Formula	Space group	System	Functional	Result
TaMn$_2$ Laves phase	-	-	PBEsol+DMFT at 600 K with a fixed double counting, paramagnetic	paramagnet's gap by DMFT 0.0 eV; mass enhancement by DMFT 1.95; electronic heat capacity coefficient γ by DMFT, per formula unit 29.8 mJ/(mol K²); largest instantaneous local moment along one axis by DMFT 2.32 μB; lasting local moment by DMFT 1.10 μB
double perovskite La$_2$MgSnO$_6$	-	-	HSE06 hybrid DFT	calculated band gap 5.81 eV
CaCoSi$_2$	P2$_1$/m, no. 11	(001)-oriented surface, nonmagnetic calculation	r2SCAN meta-GGA	surface energy 1.19 J/m2
Mg11Mn2O13	Immm	-	r2SCAN+U	net magnetic moment 0.00 μB/atom
Cu$_3$SiO$_4$	P4/n, no. 85	-	r2SCAN+U+rVV10	bulk modulus 144 GPa
B1 CaPo	-	-	the relaxation of a second structure type (r2SCAN)	calculated functional's gap in the zinc-blende form 2.74 eV
Rb$_2$AsCl$_5$	P2$_1$/c, no. 14	-	HSE06 hybrid DFT	calculated least direct gap 4.38 eV
NaYCl$_4$	P$\bar{1}$, no. 2	-	r2SCAN+rVV10	formation energy -2.52 eV/atom
K$_2$S$_3$	Cmc2$_1$, no. 36	-	HSE06 hybrid DFT	calculated least direct gap 2.42 eV
NaTlO	C2/m, no. 12	-	r2SCAN meta-GGA	density 7.13 g/cm³; cohesive energy 3.08 eV/atom
L21 Au$_2$MnAl	-	-	PBEsol+DMFT at 600 K with a fixed double counting	magnetic ions' share of the states at the poorer edge of the gap by DMFT, taken as 0 if there is no gap or a wide band sets it 0.00 %; mean lasting moment of the Mn atoms by DMFT 3.69 μB
fcc ScH$_2$	-	(111)-oriented surface	r2SCAN meta-GGA	surface energy 0.89 J/m2